Computed values

According to r²SCAN+U, CrV2O5 (Cc) has a mass density of 4.78 g cm⁻³ and an energy above the convex hull of competing phases of -5 meV per atom.